[DFT (PBEsol)] Mo2TaTi2(0001) (R-3m), 13.9 Å thick layer: work function = 3.66 eV
[AM05] Al3ZnNi4(1 1 0) (P4/mmm), 10.1 Å thick layer: work function = 4.54 eV
[DFT (r2SCAN)] Rh3Mn2Ge(0 1 0) (Cmmm), 19.2 Å thick layer: work function = 4.61 eV
[r²SCAN+D3(BJ)-ATM] CuCaO2(1 1 0) (Cmmm), 18.9 Å thick layer: work function = 5.81 eV